[r2SCAN+rVV10] LaCu4O4 in P4/mmm, non-spin-polarized: formation energy = -1.41 eV per atom
[DFT-r2SCAN] V4NiGa3 in P-4m2: formation energy = -0.28 eV per atom
[DFT-r2SCAN] AlMo3N5 in C222_1: formation energy = -0.75 eV per atom
[DFT-r2SCAN] Cr4O7 in P-1: formation energy = -2.29 eV per atom